DFT-PBEsol predicts that a substitutional gadolinium impurity at the indium site (Gd_In) in zinc-blende InAs (neutral) (remark: the host's gap nearly or wholly closes in this functional) has an on-site force constant of Gd (in any direction) of 8.9 eV/Å².